## Ca3MoO6 (No. 12)
r²SCAN results
effective mass of electrons: 1.40 mₑ